Computed values

tetragonal InN4Sc2Y [I4/mmm] by GGA-PBEsol → calculated E_gap 0.59 eV
hexagonal La2O3 [P-3m1] by GGA-PBE → calculated E_gap 3.86 eV [lab value: band gap 6.0 eV]
W4S3Se5 [P3m1], +1.5% biaxial strain in the (0001) plane by GFN1-xTB (tight binding) → energy relative to the unstrained structure 5.314 meV per atom, mean in-plane stress (negative in compression) 3.056 GPa
tetragonal Hg2SSe [P-4m2], ε_biax = +1% in the (001) plane by Stillinger-Weber (force field) → mean atomic volume 26.8 Å³ per atom
rhombohedral Al2CS [R3m], +2% strain applied along the [11-20] axis by PET-OMAD-S (machine-learned potential) → energy relative to the unstrained structure 3.376 meV per atom, σ_uniaxial (tensile > 0) 3.413 GPa
rhombohedral AlInO3 [R32] by optB86b-vdW → electron effective mass m* 0.26 mₑ
berlinite-type BO4P, ε_biax = +3% in the (0001) plane by HSE06@PBE → calculated E_gap 8.97 eV
Cr3Hf2ZrN6 [Amm2], at 8 GPa by GGA-PBEsol → magnetic moment 0.62 μB/atom
tetragonal AsLiO2 [P4mm] by MACE-MPA-0+D3(BJ) (machine-learned potential) (remark: doubtful: it relaxed to a cell whose proportions differ from the given one's by over 8%) → lowest Γ-point phonon frequency excluding acoustic modes (imaginary reported as negative) 79.83 cm-1
tetragonal GdO2STi [P4/mmm] by MACE-MPA-0 (machine-learned potential) → mean atomic volume 14.7 Å³ per atom
GeSn2N4 [Pm] by HSE06@PBE → calculated E_gap 1.67 eV
tetragonal CSi5Sn2 [P-42m] by SevenNet-0 (machine-learned potential) → modulus of rigidity (Hill average) 24.90 GPa, Young's modulus (Voigt–Reuss–Hill average) 67.25 GPa, stiffness matrix element C11 98.51 GPa, stiffness matrix element C12 63.89 GPa, stiffness matrix element C13 62.38 GPa, stiffness matrix element C33 99.78 GPa
SnGe4S2Se3 [R3m], +1% biaxial strain in the (10-10) plane by DFT-LDA → lattice parameter a 3.872 Å, unit-cell edge length c 49.19 Å, D_calc 5.495 g/cc, mean nearest-neighbor separation 2.630 Å, smallest first-neighbour distance of tin 2.696 Å, distance from tin to the furthest atom in its first coordination sphere 2.718 Å
WV3P4 [P-3m1] by PET-MAD-S 1.6 (machine-learned potential) → lowest Γ-point phonon frequency excluding acoustic modes (imaginary reported as negative) 110.5 cm-1
trigonal Bi2Li3Na3 [P3m1] by GGA-PBE → lowest Γ-point phonon frequency excluding acoustic modes (imaginary reported as negative) 32.50 cm-1
tetragonal Co2Fe3Pt [P4/mmm], ε_biax = -1.5% in the (001) plane by GGA-PBEsol → near-Fermi-level density of states (DOS, window half-width ≈ 0.4 eV) 1.057 states/eV per atom, spin polarisation in the vicinity of the Fermi level -43.50 %, largest atomic spin magnetic moment 2.684 Bohr magnetons, mean in-plane stress (negative in compression) -1.256 GPa
MoSSe, free-standing 2D crystal, +2% in-plane biaxial strain by DFT-LDA → lowest Γ-point phonon frequency excluding acoustic modes (imaginary reported as negative) 127.0 cm-1
trigonal AlAs4Ga3 [P3m1], +1.5% strain applied along the [0001] axis by GGA-PBE → energy relative to the unstrained structure 2.041 meV per atom, σ_uniaxial (tensile > 0) 1.902 GPa
tetragonal Al3CoNi2 [P4/mmm], ε_biax = +1% in the (001) plane by EAM (force field) → mean atomic volume 11.6 Å³ per atom
orthorhombic O7TeZr4 [Pmm2] by GGA-PBEsol → mean atomic volume 14.1 Å³ per atom
Al2PAs [P3m1], +1.2% shear strain between [0001] and [1-100] by r²SCAN (remark: doubtful) → electron effective mass m* 0.36 mₑ
trigonal Hf2O6Ti [P-3m1] by GGA-PBEsol → electron effective mass m* 1.82 mₑ
trigonal CdMg3O4 [P3m1] by GGA-PBE → direction-averaged hole mass mh (harmonic mean) 1.212 mₑ
trigonal Hf2NbO6 [P-3m1], -0.75% strain applied along the [1-100] axis by GGA-PBEsol → near-Fermi-level density of states (DOS, window half-width ≈ 0.2 eV) 0.670 states/eV per atom, energy relative to the unstrained structure 0.269 meV per atom, σ_uniaxial (tensile > 0) -1.341 GPa
rhombohedral AlGa2O6Sc [R3], ε_biax = -2.25% in the (0001) plane by DFT-LDA → electron effective mass m* 0.42 mₑ
trigonal HgSTeZn [P3m1], pressurized to 4.5 GPa by GGA-PBEsol → mean atomic volume 24.5 Å³ per atom
tetragonal O6SnSr2Zr [P4/mmm] by MACE-MPA-0 (machine-learned potential) → formation energy from the elements -2.85 eV per atom
tetragonal Cl4Na2Ni [I4_1/amd], (001)-plane biaxial strain: +4.5%, cell clamped out of plane by GGA-PBEsol → magnetic moment 0.29 μB/atom
orthorhombic N3NbTi2 [Immm], +0.75% strain applied along the [100] axis by GGA-PBE → lattice parameter a 3.063 Å, unit-cell edge length b 4.308 Å, unit-cell edge length c 9.130 Å, D_calc 6.358 g/cc, mean nearest-neighbor separation 2.132 Å, smallest first-neighbour distance of titanium 2.122 Å
monoclinic PtTe4V [P2/m], ε_biax = +2% in the (001) plane by PBE+D3(BJ) → distance from vanadium to the furthest atom in its first coordination sphere 2.724 Å, relative change in the (001) interplanar spacing -2.195 %
rhombohedral Li2NbO6V [R3] by revPBE → calculated smallest valence-to-conduction band gap at the same k-point 2.720 eV
Ge-IV by vdW-DF-cx (remark: doubtful: it includes the strain energy of another functional's geometry) → total energy per atom referenced to the hexagonal diamond (lonsdaleite) phase 93.36 meV per atom